Computed values

LuO<sub>8</sub>ScTa<sub>2</sub> (space group P2, monoclinic) by HSE06 hybrid DFT (remark: doubtful: it includes the strain energy of another functional's geometry) → energy of mixing from ScTaO4 and LuTaO4 in the P2/c structure 6.955 meV/atom